First-principles data

## Ba2MoN3 (space group Cmce)
r2SCAN results
nearest neighbours (Mo–N): 1.84 Å
nearest neighbours (Ba–N): 2.74 Å

## La3Ni3Ru (space group C2/m)
r2SCAN results
nearest neighbours (Ni–Ni): 2.33 Å
nearest neighbours (Ni–Ru): 2.41 Å
nearest neighbours (La–Ni): 2.92 Å
nearest neighbours (La–Ru): 2.99 Å

## Cs3DyF6 (space group C2/m, No. 12)
r2SCAN results
nearest neighbours (Dy–F): 2.18 Å
nearest neighbours (Cs–F): 2.90 Å

## Y$_{6}$MgIn (space group Pm$\bar{3}$, no. 200)
r2SCAN results
nearest neighbours (Y–Y): 3.04 Å
nearest neighbours (Y–In): 3.45 Å
nearest neighbours (Y–Mg): 3.48 Å

## SrCrN$_{2}$ (space group Cmce, no. 64)
r2SCAN results
nearest neighbours (Cr–N): 1.78 Å
nearest neighbours (Sr–N): 2.55 Å

## TiCu4Sn (space group F-43m)
r2SCAN results
nearest neighbours (Cu–Cu): 2.45 Å
nearest neighbours (Cu–Sn): 2.88 Å
nearest neighbours (Ti–Cu): 2.88 Å

## Sr$_{3}$ZrTi$_{2}$O$_{9}$ (space group C2/m, no. 12)
r2SCAN results
nearest neighbours (Ti–O): 1.92 Å
nearest neighbours (Zr–O): 2.07 Å
nearest neighbours (Sr–O): 2.60 Å

## CsCuMnBr$_{6}$ (space group P1, no. 1)
r2SCAN+U+rVV10 results
nearest neighbours (Cu–Br): 2.41 Å
nearest neighbours (Mn–Br): 2.43 Å
nearest neighbours (Cs–Br): 3.56 Å

## TiW4Cr (space group C2/m)
r2SCAN results
nearest neighbours (W–W): 2.66 Å
nearest neighbours (W–Cr): 2.67 Å
nearest neighbours (Ti–Cr): 2.70 Å

## SrNi$_{4}$Ga$_{2}$ (space group I4/mcm, no. 140)
r2SCAN results
nearest neighbours (Ni–Ni): 2.37 Å
nearest neighbours (Ni–Ga): 2.48 Å
nearest neighbours (Sr–Ni): 2.99 Å

## TlSn2Te3 (space group Immm)
r2SCAN+rVV10 results
nearest neighbours (Sn–Te): 3.09 Å
nearest neighbours (Tl–Te): 3.13 Å

## K2Mn3Br2Cl6 (space group R-3m)
r2SCAN+U+rVV10 results
nearest neighbours (Mn–Cl): 2.53 Å
nearest neighbours (Mn–Br): 2.74 Å
nearest neighbours (K–Cl): 3.05 Å

## Ba$_{12}$PdPt$_{5}$ (space group C2/m, no. 12)
r2SCAN+rVV10 results
nearest neighbours (Ba–Pt): 3.11 Å
nearest neighbours (Ba–Pd): 3.15 Å

## CsCaAs (space group P4/nmm, no. 129)
r2SCAN+rVV10 results
nearest neighbours (Ca–As): 2.96 Å
nearest neighbours (Cs–As): 3.68 Å

## ZnV$_{2}$O$_{4}$ (space group Cm, no. 8)
r2SCAN+U results
nearest neighbours (V–O): 1.92 Å
nearest neighbours (Zn–O): 1.96 Å

## La2ScCrSe6 (space group P21/c, No. 14)
r2SCAN results
nearest neighbours (Cr–Se): 2.53 Å
nearest neighbours (Sc–Se): 2.65 Å
nearest neighbours (La–Se): 2.98 Å